{"compound": "monoclinic hafnium oxide", "space_group": "P21/c", "system": "barium–vacancy defect pair (Ba_Hf–V_O), charge -3, spin 1/2, on the O site with 3 Hf at a mean 2.08 Å, about C1 symmetry, nucleus: Ba with 7 O at 2.39 to 3.08 Å, part of the defect, 3.39 Å from the atom with the most spin", "method": "HSE06 hybrid DFT", "remark": "the isotropic part lacks core polarization", "principal ¹³⁷Ba hyperfine value (smallest in size) [MHz]": -9.61, "principal ¹³⁷Ba hyperfine value (middle in size) [MHz]": 11.2, "principal ¹³⁷Ba hyperfine value (largest in size) [MHz]": -15.4}